Calculated properties

HfTi3O8 (space group R-3m) | DFT-PBEsol | density: 6.553 g/cm³ | mean distance to the nearest neighbour: 2.044 Å | lattice constant a: 3.457 Å | lattice constant c: 33.07 Å | mean distance from the Ti site to its 8 nearest neighbours: 2.081 Å